Computed values

At the GGA-PBE level, monoclinic ordered Ge₀.₅Si₀.₅O₂ [P2₁, monoclinic] (+3% strain along [100], no Poisson relaxation) shows a mean distance to the nearest neighbour of 1.673 Å, a shortest distance from O to its first shell of neighbours of 1.624 Å and a longest distance from O to its first shell of neighbours of 1.768 Å.
According to GGA-PBEsol, HfZrN2 [P4/mmm] (+1.6% biaxial strain in the (001) plane, other dimensions held) has a mean distance to the nearest neighbour of 2.260 Å, a shortest distance from N to its first shell of neighbours of 2.260 Å and a longest distance from N to its first shell of neighbours of 2.298 Å.
At the GGA-PBEsol level, hexagonal LiIr₂Tl [P6₃/mmc, hexagonal] (in the LiCo₂Tl lattice) shows a mean distance to the nearest neighbour of 2.466 Å and a mean distance from the Ir site to its 11 nearest neighbours of 2.629 Å.
According to GGA-PBEsol, tetragonal Fe₅B₂P [I4/mcm, tetragonal] (under biaxial strain of +4.5% in the (001) plane, other dimensions fixed) has a mean distance to the nearest neighbour of 2.132 Å, a shortest distance from Fe to its first shell of neighbours of 2.172 Å and a longest distance from Fe to its first shell of neighbours of 2.743 Å.
At the GGA-PBE level, Ta2Ru3Co3 [Pmmm] (+4.5% shear strain between [010] and [100]) shows a mean distance to the nearest neighbour of 2.612 Å, a shortest distance from Co to its first shell of neighbours of 2.612 Å and a longest distance from Co to its first shell of neighbours of 2.732 Å.
According to GGA-PBE, orthorhombic ordered Ba₀.₅Ca₀.₅TiO₃ [Imm2, orthorhombic] (-3% strain along [100], no Poisson relaxation) has a mean distance to the nearest neighbour of 2.013 Å and a shortest distance from Ti to its first shell of neighbours of 1.848 Å.
At the GGA-PBEsol level, a sheet of HfSe2 (+4% biaxial strain in its plane) shows a mean distance to the nearest neighbour of 2.686 Å, a height between the outermost atoms of 3.005 Å, a shortest distance from Se to its first shell of neighbours of 2.686 Å and a longest distance from Se to its first shell of neighbours of 2.686 Å.
According to r²SCAN, monoclinic In₄Al₂P₅Sb [Cm, monoclinic] (in the In₄Al₂As₅Sb lattice) has a mean distance to the nearest neighbour of 2.555 Å and a mean distance from the P site to its 4 nearest neighbours of 2.591 Å.